According to RPBE ΔSCF on r2SCAN+rVV10 geometries, a surface Ru atom (bonded to 9 Ru, and to O of the adsorbate; level with the adsorbate-free surface's top heavy atom; one of 2 alike) beside intact adsorbed CF3COOH on adsorbate-free Ru (0001) facet (coverage 0.99 per nm²) (remark: its lab check passed, but had no case like this) has a Ru 3d5/2 core-electron binding energy (CEBE) from EF on a scale anchored to one measured line of 279.81 eV and a Ru 3d5/2 relative binding energy (substrate line set to zero) of -0.19 eV.